Crystal; Symmetry; System; Functional; Formation energy [eV/atom]
ZrxY1−xN (x = 0.5); Fm-3m; disordered solid solution; DFT (r2SCAN); -1.95